monoclinic Ca2O6VW (space group P21/c) by r²SCAN => ΔH_f -2.9 eV atom⁻¹
trigonal InS3Si (space group P-31m) by HSE06 => computed band-gap energy 2.6 eV
alpha-GeSe by r2SCAN+D4 => energy cost of exfoliation per unit area (ΔE_exf) 26.8 meV/Å², single-layer E_vac − E_VBM (E_vac − E_F for a metal) 5.029 eV, total magnetic moment per area of an isolated single layer 0 μB per nm², computed ΔE (lowest direct gap − fundamental gap, free-standing 1L) 0.26 eV, computed band gap increase from bulk to freestanding monolayer 0.61 eV
tetragonal Ba3O12SrTi4 (space group I4mm), (001)-oriented surface by r2SCAN+rVV10 => surface energy per unit area 1.4 J/m2
Sc2TiO5 (space group Pnma) by HSE06 => computed band-gap energy 5.0 eV
CoTi2O5 (space group Cmcm), (023) surface by r2SCAN+rVV10 (remark: about 0.4 eV less on a face of like energy) => semilocal EA 4.30 eV, ionisation energy I at the semilocal level 5.59 eV
CrB-type BTa by r²SCAN => magnetic moment per atom 0.0 μB/atom
beta-BiFeO3 (space group Pnma) by r2SCAN+U => computed direct gap E_g^dir 2.25 eV, computed energy gap including spin-orbit interaction 2.06 eV